Calculated properties

- trigonal SrSnV2O8 [P-3m1], (11-20) plane strained biaxially by -1.5%: DFT-r2SCAN lattice constant a 5.520 Å, lattice constant c 6.771 Å, density 3.999 g/cm³, mean distance to the nearest neighbour 1.793 Å, shortest distance from O to its first shell of neighbours 1.630 Å, longest distance from O to its first shell of neighbours 1.731 Å
- NbTa2Mo [F-43m], on the lattice of NbW2Mo: rSCAN (remark: doubtful) mean Fermi velocity 6.436 10⁵ m/s